DFT results

HSE06 hybrid DFT predicts that ScAlN2 (space group I41/amd) (-4.5% biaxial strain in the (110) plane, other dimensions held) has a calculated band gap of 1.74 eV.

mBEEF predicts that MoAl (space group No. 63) has a calculated band gap of 0.00 eV.

vdW-DF3-opt2 predicts that NaLiZnGeSe4 (space group No. 7) has a calculated band gap of 1.56 eV.

DFT (PBEsol) predicts that RbLiZnS2 (space group I-4m2) has a calculated band gap of 2.54 eV.

r2SCAN meta-GGA predicts that KLaTi2O6 (space group No. 12) has a calculated band gap of 3.98 eV.

AM05+SOC gives CaLaIrCu (space group No. 38) a calculated band gap of 0.00 eV.

TASK gives ordered Sc0.5In0.5N (space group No. 166) a calculated band gap of 1.91 eV.

rSCAN predicts that TaRh2Ru (space group No. 123) has a calculated band gap of 0.00 eV.

HSE06 hybrid DFT predicts that Cu3SbTe3S (space group No. 160) has a calculated band gap of 0.00 eV.

OFR2 gives LaRuRh2B (space group No. 123) (on the lattice of ScRuRh2B) a calculated band gap of 0.00 eV.

HSE06 hybrid DFT predicts that Rb2BaThS4 (space group No. 10) has a calculated band gap of 3.20 eV.

HISS gives ordered Mg0.5Hg0.5Te (space group No. 31) (on the lattice of MgCdTe2) a calculated band gap of 1.59 eV.

HSE06 hybrid DFT predicts that GaAl2P2As (space group No. 119) (+4.5% uniaxial strain along [110]) has a calculated band gap of 2.03 eV.

r2SCAN meta-GGA predicts that YAu2Al (space group No. 225) has a calculated band gap of 0.00 eV.

HSE06 hybrid DFT predicts that NiCu2Al3 (space group No. 65) has a calculated band gap of 0.00 eV.

HSE06 hybrid DFT predicts that Rb3AlGa2O6 (space group No. 12) has a calculated band gap of 5.11 eV.

HSE06 hybrid DFT gives Cd2Cu5O7 (space group No. 160) a calculated band gap of 0.00 eV.

HSEsol+SOC gives CaAg2AlS4 (space group No. 121) a calculated band gap of 0.00 eV.

HSE06 hybrid DFT predicts that RuNi2Ga3 (space group P4/mmm) has a calculated band gap of 0.00 eV.

GAM gives Li2MgGeS4 (space group No. 82) a calculated band gap of 3.23 eV.

HSE06 hybrid DFT predicts that PtAg2 (space group No. 63) has a calculated band gap of 0.00 eV.

HISS predicts that Al3BN2P2 (space group No. 115) (+0.8% biaxial strain in the (001) plane) has a calculated band gap of 1.60 eV.

MS2 gives Rb2AuCuSe2 (space group No. 12) a calculated band gap of 1.47 eV.

HSE06 hybrid DFT predicts that SrNiRuSiGe (space group No. 20) has a calculated band gap of 0.00 eV.